DFT results

Within SOGGA, Cd4MgSeTe4 (I-4m2) is found to have a frequency of the lowest Γ-point optical mode (negative values denote imaginary frequencies) of 28.03 cm-1.

KNO3-III (+1% (10-10) biaxial strain) was studied in DFT (PBEsol), where its frequency of the lowest Γ-point optical mode (negative values denote imaginary frequencies) equals 88.27 cm-1.